Simulation summary

Compound	Theory	Remark	Thermodynamic energy threshold E<sub>thr</sub> at 0 K [eV]
gas-phase DEA channel SiH<sub>3</sub>(CH=CH2) + e⁻ → SiH<sub>3</sub>⁻ + C<sub>2</sub>H<sub>3</sub>	B2GP-PLYP-D3(BJ)//ωB97X-D3(BJ)	not checked against measurements	2.82
gas-phase dissociative ionization e⁻ + MoO2(OMe)2 → MoO(OMe)2 + O⁺ + 2 e⁻	B2GP-PLYP-D3(BJ)//ωB97X-D3(BJ)	not checked against measurements; a ground state's spin is unsure	20.45